Computed values

single W adatom on Ru(0001) with 0.25 ML Cr substituted into the top layer by GGA-PBEsol (remark: the added element's arrangement is assumed) => nearest-neighbor Ru distance at the lowest-energy site 2.34 Å, adsorption height at the most stable site, measured from the clean surface's topmost atom 1.74 Å, Bader charge at the most stable site 0.43 e, adatom local spin magnetic moment, magnitude, by Hirshfeld analysis at the energetically most favourable site 0.02 Bohr magnetons